First-principles data

orthorhombic Sr-Ir-In compound SrIrIn4 [Pmma, No. 51] / r2SCAN meta-GGA / shear modulus 39 GPa / Young's modulus 97 GPa
monoclinic In2GeTe6 [C2/c, No. 15] / r2SCAN+rVV10 / shear modulus 10 GPa / Young's modulus 25 GPa
hexagonal Sc2InS (scandium indium sulfide) [P6_3/mmc, No. 194] / r2SCAN meta-GGA / shear modulus 50 GPa / Young's modulus 125 GPa
monoclinic La2W2O9 (lanthanum tungsten oxide) [P2_1/c, No. 14] / r2SCAN meta-GGA / shear modulus 50 GPa / Young's modulus 133 GPa
orthorhombic Y-Ni-Rh compound Y4Ni3Rh [Pmm2, No. 25] / r2SCAN meta-GGA / shear modulus 26 GPa / Young's modulus 71 GPa
rhombohedral ScIn3S6 (scandium indium sulfide) [R3, No. 146] / r2SCAN+rVV10 / shear modulus 30 GPa / Young's modulus 81 GPa
monoclinic HgCd2S3 (mercury cadmium sulfide) [Cc, No. 9] / r2SCAN meta-GGA / shear modulus 16 GPa / Young's modulus 45 GPa
monoclinic BiP5 (bismuth phosphide) [P2_1/m, No. 11] / r2SCAN meta-GGA / shear modulus 32 GPa / Young's modulus 77 GPa
orthorhombic Pr-Zr-Ir compound PrZrIr [Pnma, No. 62] / r2SCAN meta-GGA / shear modulus 23 GPa / Young's modulus 65 GPa
zinc-blende ZnPo / r2SCAN meta-GGA / shear modulus 20 GPa / Young's modulus 51 GPa
orthorhombic lanthanum gallium oxide [Pnma, No. 62] / r2SCAN+rVV10 / shear modulus 89 GPa / Young's modulus 231 GPa
tetragonal CaPt3Ge (calcium platinum germanide) [P4mm, No. 99] / r2SCAN meta-GGA / shear modulus 53 GPa / Young's modulus 141 GPa
orthorhombic HfTaN2 (hafnium tantalum nitride) [Pbcm, No. 57] / r2SCAN meta-GGA / shear modulus 185 GPa / Young's modulus 463 GPa
hexagonal Zr3Cu4Ge2 (zirconium copper germanide) [P-62m, No. 189] / r2SCAN meta-GGA / shear modulus 79 GPa / Young's modulus 200 GPa
orthorhombic La-Pd-Cu compound La2PdCu [Amm2, No. 38] / r2SCAN meta-GGA / shear modulus 12 GPa / Young's modulus 33 GPa
Y5GaTe4 [I4/m] / r2SCAN+rVV10 / shear modulus 38 GPa / Young's modulus 94 GPa
trigonal ZrGe2O6 [P-31m, No. 162] / r2SCAN meta-GGA / shear modulus 126 GPa / Young's modulus 321 GPa
rhombohedral Sc8N5 (scandium nitride) [R-3m, No. 166] / r2SCAN meta-GGA / shear modulus 70 GPa / Young's modulus 177 GPa
In6WO12 [R-3] / r2SCAN meta-GGA / shear modulus 70 GPa / Young's modulus 184 GPa
orthorhombic Ba3Pt4As4 (barium platinum arsenide) [Immm, No. 71] / r2SCAN meta-GGA / shear modulus 37 GPa / Young's modulus 96 GPa
trigonal K2Pt3SnSe6 (potassium platinum tin selenide) [P-3m1, No. 164] / r2SCAN meta-GGA / shear modulus 15 GPa / Young's modulus 38 GPa
monoclinic Sc3SiTe2 [C2/m, No. 12] / r2SCAN meta-GGA / shear modulus 45 GPa / Young's modulus 111 GPa
tetragonal YCu2Ge2 (yttrium copper germanide) [I4/mmm, No. 139] / r2SCAN meta-GGA / shear modulus 61 GPa / Young's modulus 155 GPa
monoclinic Pd5Ge (palladium germanide) [C2/m, No. 12] / r2SCAN meta-GGA / shear modulus 47 GPa / Young's modulus 128 GPa